DFT results

When the gas-phase DEA reaction MoH₅ + e⁻ → MoH₄⁻ + H is calculated with r2SCAN-D4//ωB97X-D3(BJ) (remark: not checked against measurements), the 0 K thermochemical threshold energy is 0.94 eV.

When the gas-phase ion-pair formation e⁻ + CFBr2I → CFBrI⁺ + Br⁻ + e⁻ is calculated with r2SCAN-D4//ωB97X-D3(BJ) (remark: not checked against measurements), the 0 K thermochemical threshold energy is 6.86 eV.

When the gas-phase dissociative ionization e⁻ + BH3(NHMe2) → BH3⁺ + HNMe2 + 2 e⁻ is calculated with CCSD(T)//ωB97X-D3(BJ) (remark: not checked against measurements), the 0 K thermochemical threshold energy is 13.51 eV.

We ran ωB97M-V//ωB97X-D3(BJ) on the gas-phase dissociative electron attachment e⁻ + Ru(CO)2(PF3) → Ru(CO)2 + PF3⁻ (remark: not checked against measurements) and found that its 0 K thermochemical threshold energy is 1.90 eV.

We ran CCSD(T)//ωB97X-D3(BJ) on dissociative electron ionisation of an isolated CHClBr₂ molecule into CHBr₂⁺, atomic chlorine and 2 outgoing electrons and found that its 0 K thermochemical threshold energy is 11.23 eV.

We ran CCSD(T)//ωB97X-D3(BJ) on dissociative electron ionisation of an isolated BH₂F molecule into BHF⁺, atomic hydrogen and 2 outgoing electrons (remark: not checked against measurements) and found that its 0 K thermochemical threshold energy is 12.36 eV.

When the gas-phase ion-pair dissociation e⁻ + HfH₂ → HfH⁺ + H⁻ + e⁻ is calculated with ωB97M-V//ωB97X-D3(BJ) (remark: not checked against measurements; spin-contaminated), the 0 K thermochemical threshold energy is 8.90 eV.

We ran B2GP-PLYP-D3(BJ)//ωB97X-D3(BJ) on the gas-phase dissociative ionization e⁻ + Cu(acac)(CO) → Cu(CO) + acac⁺ (rearranged) + 2 e⁻ (acac: acetylacetonato) (remark: not checked against measurements) and found that its 0 K thermochemical threshold energy is 13.12 eV.

We ran r2SCAN-D4//ωB97X-D3(BJ) on the gas-phase dissociative ionization e⁻ + W(NtBu)2(NMe2) → W(NtBu)(NMe2) + NtBu⁺ (rearranged) + 2 e⁻ (remark: not checked against measurements; a ground state's spin is unsure) and found that its 0 K thermochemical threshold energy is 11.63 eV.

When RuF⁻ formation through loss of neutral OH in DEA to gaseous RuF(OH) is calculated with CCSD(T)//ωB97X-D3(BJ) (remark: not checked against measurements), the 0 K thermochemical threshold energy is 2.70 eV.

We ran r2SCAN-D4//ωB97X-D3(BJ) on the gas-phase ion-pair formation e⁻ + SnMe3F → SnMe3⁺ + F⁻ + e⁻ (remark: not checked against measurements) and found that its 0 K thermochemical threshold energy is 8.40 eV.

We ran B2GP-PLYP-D3(BJ)//ωB97X-D3(BJ) on the gas-phase dissociative electron attachment e⁻ + SnH2(NH2) → SnH2 + NH2⁻ (remark: not checked against measurements) and found that its 0 K thermochemical threshold energy is 1.41 eV.

When the gas-phase dissociative ionization e⁻ + AlBr3(NHMe2) → AlBr3⁺ + HNMe2 + 2 e⁻ is calculated with ωB97M-V//ωB97X-D3(BJ) (remark: not checked against measurements), the 0 K thermochemical threshold energy is 12.26 eV.

When the gas-phase dissociative electron attachment e⁻ + Ga(vinyl)3 → Ga(vinyl)2⁻ + C2H3 is calculated with ωB97M-V//ωB97X-D3(BJ) (remark: not checked against measurements), the 0 K thermochemical threshold energy is 2.33 eV.

We ran ωB97M-V//ωB97X-D3(BJ) on the gas-phase ion-pair dissociation e⁻ + SiH₂F → SiH₂⁺ + F⁻ + e⁻ (remark: not checked against measurements) and found that its 0 K thermochemical threshold energy is 10.96 eV.

We ran r2SCAN-D4//ωB97X-D3(BJ) on the gas-phase DEA reaction SnH₂I₂ + e⁻ → SnHI₂⁻ + H (remark: not checked against measurements) and found that its 0 K thermochemical threshold energy is -0.49 eV.

We ran ωB97M-V//ωB97X-D3(BJ) on the gas-phase dissociative electron attachment e⁻ + ZnEt(NiPr2) → ZnEt⁻ + NiPr2 (remark: not checked against measurements) and found that its 0 K thermochemical threshold energy is 2.29 eV.

When the ZnBr + F⁻ channel of DEA to gaseous ZnFBr is calculated with CCSD(T)//ωB97X-D3(BJ) (remark: not checked against measurements), the 0 K thermochemical threshold energy is 1.91 eV.

We ran CCSD(T)//ωB97X-D3(BJ) on the SH⁺ + Sn(SH)₃ + 2e⁻ fragmentation channel of gas-phase Sn(SH)₄ under electron impact (remark: not checked against measurements) and found that its 0 K thermochemical threshold energy is 13.25 eV.

When dissociative electron attachment to gas-phase InCl(NH₃) giving In(NH₃)⁻ (a weakly bound complex of fragments) + Cl is calculated with ωB97M-V//ωB97X-D3(BJ) (remark: not checked against measurements), the 0 K thermochemical threshold energy is 4.46 eV.

We ran PBE0-D3(BJ)//ωB97X-D3(BJ) on the gas-phase dissociative ionization e⁻ + ZrCl4(NH3) → ZrCl4 + NH3⁺ + 2 e⁻ (remark: not checked against measurements) and found that its 0 K thermochemical threshold energy is 10.94 eV.

When the CH₃CHCF₃ + H⁻ channel of DEA to gaseous CF₃CH₂CH₃ (parent molecule: 1,1,1-trifluoropropane) is calculated with r2SCAN-D4//ωB97X-D3(BJ) (remark: not checked against measurements), the 0 K thermochemical threshold energy is 3.35 eV.

We ran CCSD(T)//ωB97X-D3(BJ) on the BH + F⁻ channel of DEA to gaseous BHF (remark: not checked against measurements) and found that its 0 K thermochemical threshold energy is 2.86 eV.

We ran ωB97M-V//ωB97X-D3(BJ) on the gas-phase ion-pair formation e⁻ + AsH2(OH) → AsH2⁺ + OH⁻ + e⁻ (remark: not checked against measurements) and found that its 0 K thermochemical threshold energy is 10.84 eV.

We ran B2GP-PLYP-D3(BJ)//ωB97X-D3(BJ) on the gas-phase dissociative ionization e⁻ + VO(OiPr)3 → V(OiPr)3 + O⁺ + 2 e⁻ (remark: not checked against measurements) and found that its 0 K thermochemical threshold energy is 20.70 eV.

When the gas-phase ion-pair formation e⁻ + AlH2(NMe2) → AlH(NMe2)⁺ + H⁻ + e⁻ is calculated with B2GP-PLYP-D3(BJ)//ωB97X-D3(BJ) (remark: not checked against measurements), the 0 K thermochemical threshold energy is 9.67 eV.

We ran r2SCAN-D4//ωB97X-D3(BJ) on the gas-phase dissociative electron attachment e⁻ + GaMe2(dmae) → GaMe(dmae) + CH3⁻ (dmae: 2-dimethylaminoethoxo) (remark: not checked against measurements) and found that its 0 K thermochemical threshold energy is 3.15 eV.

We ran ωB97M-V//ωB97X-D3(BJ) on the AlBr₂ + F⁻ channel of DEA to gaseous AlFBr₂ (remark: not checked against measurements) and found that its 0 K thermochemical threshold energy is 3.21 eV.

We ran ωB97M-V//ωB97X-D3(BJ) on neutral loss of NCO on electron ionization of gaseous SiF₃(NCO) (products: SiF₃⁺ + NCO + 2 e⁻) (remark: not checked against measurements) and found that its 0 K thermochemical threshold energy is 14.52 eV.

We ran r2SCAN-D4//ωB97X-D3(BJ) on the gas-phase dissociative electron attachment e⁻ + B(OiPr) → B + OiPr⁻ (remark: not checked against measurements) and found that its 0 K thermochemical threshold energy is 4.47 eV.

We ran ωB97M-V//ωB97X-D3(BJ) on ion-pair production in the gas phase (e + W(CO)₄(N₂) → N₂⁺ + W(CO)₄⁻ + e) (remark: not checked against measurements) and found that its 0 K thermochemical threshold energy is 15.05 eV.

We ran CCSD(T)//ωB97X-D3(BJ) on the gas-phase dissociative electron attachment e⁻ + BH(NMe2)2 → B(NMe2)2 + H⁻ (remark: not checked against measurements) and found that its 0 K thermochemical threshold energy is 3.78 eV.